Simulation summary

Formula; Symmetry; System; Functional; Remark; Minimum Al-Sb bond length in the Sb core [Å]; Maximum Al–Sb bond length at the Sb core [Å]; Sb–Sb bond distance in the Sb core [Å]
aluminium antimonide; No. 216; 90-degree Shockley partial, Burgers vector 1/6⟨112⟩, line along ⟨110⟩, glide plane (111), core structure: glide set, with the double-period reconstruction, dipole array with cores 21 Å apart; r²SCAN; not checked against measurements; 2.61; 2.79; 2.90